First-principles data

According to r2SCAN, Hf$_5$Ti$_3$W$_6$ (Pm) has a mean distance from the W site to its 14 nearest neighbours of 3.043 Å.